zinc-blende InP, Ge at the P position (Ge_P), charge 0, spin 1/2, about C1 symmetry, nucleus: Ge with 4 In at 2.57 to 2.70 Å, part of the defect and with the most spin; HSE06 (remark: sensitive to the k-mesh; the isotropic part lacks core polarization); principal ⁷³Ge hyperfine value (smallest in size) 24.8 MHz; principal ⁷³Ge hyperfine value (middle in size) 25.2 MHz; principal ⁷³Ge hyperfine value (largest in size) -25.4 MHz
diamond-cubic Ge in Fd-3m, pair made of a Bi substitutional and a P substitutional (Bi_Ge–P_Ge), at the measured lattice, charge +1, spin 1/2, about Cs symmetry, nucleus: Ge with 3 Ge at 2.42 to 2.44 Å and 1 Bi at 2.70 Å, 4.52 Å from the atom with the most spin, mean of 2 alike; HSE06 (remark: this charge is never the stable one; the isotropic part lacks core polarization); principal ⁷³Ge hyperfine value (smallest in size) -12.1 MHz; principal ⁷³Ge hyperfine value (middle in size) -12.6 MHz; principal ⁷³Ge hyperfine value (largest in size) -26.0 MHz
argutite (GeO2), Ni at the Ge position (Ni_Ge), charge -2, spin 1, about D2h symmetry, nucleus: Ge with 6 O at 1.81 to 1.93 Å, 2.84 Å from the atom with the most spin, mean of 2 alike; HSE06 (remark: the isotropic part lacks core polarization); principal ⁷³Ge hyperfine value (smallest in size) 2.15 MHz; principal ⁷³Ge hyperfine value (middle in size) 2.31 MHz; principal ⁷³Ge hyperfine value (largest in size) 2.47 MHz
beta-Ga2O3 in C2/m, Ge on Ga's site next to interstitial O, charge 0, spin 1/2, on the Ga site with 4 O at a mean 1.84 Å, about C1 symmetry, nucleus: Ge with 5 O at 1.79 to 1.88 Å, part of the defect, 1.88 Å from the atom with the most spin; HSE06 (remark: this charge is never the stable one; the isotropic part lacks core polarization); principal ⁷³Ge hyperfine value (smallest in size) 9.00 MHz; principal ⁷³Ge hyperfine value (middle in size) 9.91 MHz; principal ⁷³Ge hyperfine value (largest in size) 10.1 MHz
zinc-blende SiGe in F-43m, Ni on Si's site, an ordered alloy, charge -2, spin 1, about C3v symmetry, nucleus: Ge with 1 Ni at 2.33 Å and 3 Si at 2.37 Å, 2.33 Å from the atom with the most spin; HSE06 (remark: rough, as it's sensitive to the k-mesh; the isotropic part lacks core polarization); principal ⁷³Ge hyperfine value (smallest in size) 6.35 MHz; principal ⁷³Ge hyperfine value (middle in size) 6.35 MHz; principal ⁷³Ge hyperfine value (largest in size) 6.39 MHz